With DFT (PBEsol), we obtain for CoCu2Ti (P4mm, No. 99) (remark: without LO-TO splitting) a highest-frequency Γ mode without LO–TO splitting of 294 cm-1.

With DFT (PBEsol), we obtain for BeSeTeZn (R3m, No. 160) (remark: without LO-TO splitting) a highest-frequency Γ mode without LO–TO splitting of 516 cm-1.